First-principles data

Formula	Case	Method	Remark	Result
yttrium-doped HfO₂ in the polar Pca2_1 phase, Y on 12.5% of cation sites with compensating V_O on 3.12% of O sites	(111) film at 0% biaxial strain, one quasi-random Hf28Y4O62 cell	r²SCAN+rVV10	not checked against measurements	computed energy gap (counting any defect levels) 4.3 eV
(Y, F) co-substituted perovskite BaZrO₃ (1 Y on Zr sites and 1 F on O sites per 8 formula units)	lowest arrangement found, stress-free, space group Cm	DD-PBE0 on r²SCAN+rVV10 geometries	not checked against measurements	computed energy gap 5.1 eV